First-principles data

Q: What does r2SCAN+rVV10 give for Sr3Sb2O in Cmcm?
A: The formation energy is -1.72 eV atom⁻¹.

Task: estimate the r2SCAN result for a (001)-oriented N₃Y₂Zr₂ surface in C2/m.
Answer: surface energy 1.80 J m-2